WPt6Al6 (space group Cm)
functional: GGA-PBEsol
ΔE_f: -0.62 eV/atom

InGa2N3 (space group P3m1)
functional: LDA
remark: doubtful
ΔE_f: -0.49 eV/atom

tetragonal potassium hexabromostannate
functional: PW91
remark: doubtful: it includes the strain energy of another functional's geometry
ΔE_f: -1.30 eV/atom
measured: K2SnBr6 (phase not stated): formation enthalpy = -1218 kJ/mol (298 K)

YLaSi2O7 (space group C2)
functional: r²SCAN
remark: doubtful: it includes the strain energy of another functional's geometry
ΔE_f: -3.52 eV/atom

EuPd4C4 (space group P42/nmc)
functional: PBE+U
ΔE_f: 0.49 eV/atom

ordered Mg0.5Zn0.5O (space group P3m1)
functional: GGA-PBEsol
ΔE_f: -2.10 eV/atom

mazorite (Ba3P2O8)
functional: MACE-MPA-0 (machine-learned potential)
ΔE_f: -3.03 eV/atom
measured: formation enthalpy = -998 kcal/mol (298 K)

ordered Cd0.5Hg0.5Se (space group P-4m2)
functional: PET-OMAD-S (machine-learned potential)
ΔE_f: -0.38 eV/atom

VTaNbC3 (space group P3m1)
functional: MACE-MPA-0 (machine-learned potential)
ΔE_f: -0.50 eV/atom

AuAg (space group R-3m), started as CuPt type
functional: PET-OMAD-S (machine-learned potential)
ΔE_f: -0.04 eV/atom
measured: Ag0.5Au0.5 (alloy, Fm-3m): formation enthalpy = -0.95 kcal/mol (solid solution)

In3P2As (space group C2221)
functional: GGA-PBE
ΔE_f: -0.25 eV/atom

WPb2 (space group P6422)
functional: GGA-PBE
ΔE_f: 1.06 eV/atom

Mg3PSb (space group P3m1)
functional: RPBE
remark: doubtful: it includes the strain energy of another functional's geometry
ΔE_f: -0.46 eV/atom

CdHgO2 (space group P3m1)
functional: GGA-PBEsol
ΔE_f: -0.61 eV/atom

BiSbSTe2 (space group R3m)
functional: PBEsol+D3(BJ)
ΔE_f: -0.22 eV/atom

Mg2CdSnO4 (space group Pm)
functional: r²SCAN
remark: doubtful: it includes the strain energy of another functional's geometry
ΔE_f: -1.89 eV/atom

ZrNiGe2Si2 (space group F222)
functional: LDA
ΔE_f: -0.18 eV/atom

TiSi2C3 (space group P3m1)
functional: r²SCAN
ΔE_f: -0.27 eV/atom

V2N (divanadium nitride) (space group R-3m)
functional: GGA-PBE
ΔE_f: -0.84 eV/atom
measured: V2N (P-31m): formation enthalpy = -264.5 kJ/mol (298 K)

InBP2 (space group R3m)
functional: LDA
remark: doubtful: it includes the strain energy of another functional's geometry
ΔE_f: 0.12 eV/atom

In3Al3PAs5 (space group Cm)
functional: PET-MAD-S 1.6 (machine-learned potential)
ΔE_f: -0.49 eV/atom

YMn3Hf3Ge6 (space group P6mm)
functional: PET-OMat-S (machine-learned potential)
ΔE_f: -0.30 eV/atom

anti-Ruddlesden-Popper Sr4P2O (space group I4/mmm)
functional: GGA-PBEsol
remark: doubtful: it includes the strain energy of another functional's geometry
ΔE_f: -1.58 eV/atom

AgIn3 (space group P63/mmc)
functional: SevenNet-0 (machine-learned potential)
ΔE_f: 0.03 eV/atom